r2SCAN run on Ta2Hf2C3(11-20) surface (R3m, no. 160), 6.4 Å thick finished: average nearest-neighbor distance = 2.100 Å, z_max − z_min of the slab's atomic positions = 4.984 Å, smallest interatomic separation = 2.020 Å
r2SCAN run on V5Ti(100) surface (Cmmm, no. 65), 10.8 Å thick finished: average nearest-neighbor distance = 2.530 Å, z_max − z_min of the slab's atomic positions = 8.691 Å, smallest interatomic separation = 2.473 Å
HSE06 run on Cd2MgTe3(110) surface (Cmc2_1, no. 36), 13.5 Å thick finished: average nearest-neighbor distance = 2.775 Å, z_max − z_min of the slab's atomic positions = 12.99 Å, smallest interatomic separation = 2.715 Å
r2SCAN run on AuTa8(110) surface (I4/mmm, no. 139), 13.6 Å thick finished: average nearest-neighbor distance = 2.815 Å, z_max − z_min of the slab's atomic positions = 11.29 Å, smallest interatomic separation = 2.787 Å
PBEsol run on InPt2Np2(100) surface (P4/mbm, no. 127), 7.6 Å thick finished: average nearest-neighbor distance = 2.822 Å, z_max − z_min of the slab's atomic positions = 6.072 Å, smallest interatomic separation = 2.785 Å
PBEsol run on Sn4Co(010) surface (Ccce, no. 68), 23.0 Å thick finished: average nearest-neighbor distance = 2.646 Å, z_max − z_min of the slab's atomic positions = 20.03 Å, smallest interatomic separation = 2.605 Å
r2SCAN run on IrNb8(110) surface (I4/mmm, no. 139), 20.5 Å thick finished: average nearest-neighbor distance = 2.785 Å, z_max − z_min of the slab's atomic positions = 18.27 Å, smallest interatomic separation = 2.733 Å
r2SCAN run on ZnIrSr2(11-20) surface (R3m, no. 160), 15.1 Å thick finished: average nearest-neighbor distance = 2.765 Å, z_max − z_min of the slab's atomic positions = 13.09 Å, smallest interatomic separation = 2.413 Å
r2SCAN run on Hf3Si2(101) surface (P4/mbm, no. 127), 4.8 Å thick finished: average nearest-neighbor distance = 2.610 Å, z_max − z_min of the slab's atomic positions = 3.920 Å, smallest interatomic separation = 2.404 Å
r2SCAN run on Sn4AgPd2(10-11) surface (R-3m, no. 166), 3.7 Å thick finished: average nearest-neighbor distance = 2.676 Å, z_max − z_min of the slab's atomic positions = 1.789 Å, smallest interatomic separation = 2.658 Å
r2SCAN run on Ti5GeSb2 (I4/mcm), (101) surface, 9.2 Å film finished: average nearest-neighbor distance = 2.671 Å, z_max − z_min of the slab's atomic positions = 7.849 Å, smallest interatomic separation = 2.564 Å
HSE06+D3 run on YZnPS (R-3m), sheet, 1 layer finished: average nearest-neighbor distance = 2.517 Å, out-of-plane distance between the outermost atoms = 9.467 Å, length of lattice vector a = 4.009 Å